Simulation summary

tetragonal intermetallic PtCoCu2Al4 in I4/mmm, #139 by rVV10 => density of states within about 0.4 eV of the Fermi energy 0.423 states/eV per atom, max. Γ phonon freq. (computed cell) 348.1 1/cm, ΔH_mix relative to PtCu3Al4 (Im-3m) and PtCo3Al4 (Im-3m) -4.148 meV atom⁻¹
tetragonal intermetallic NbPt3Al2 (101) surface in P4/mmm, #123, slab thickness = 8.2 Å by HSE06 hybrid DFT => density of states within about 0.2 eV of the Fermi energy 0.338 states/eV per atom